Simulation summary

Ca2TeCl2 (space group P-3m1, #164) | HSE06 hybrid DFT | calculated largest spacing between adjacent energy levels near the Fermi level 3.571 eV | calculated gap between the highest occupied and lowest unoccupied levels 3.571 eV